Calculations on Au3Cu5 in Cmmm with EAM (force field) yield a volume of 13.9 Å³ per atom.

Calculations on Cu8Ti2Pt in C2/m with r2SCAN yield an energy of formation of -0.09 eV per atom.